DFT results

Task: estimate the DFT (PBEsol) result for NaCu2CaYS4 (space group P-42m, #111) (remark: doubtful: the cell and its end members may not have kept one structure).
Answer: mixing energy relative to Na3CaYS4 and Cu3CaYS4 in the P-43m structure -33.87 meV/atom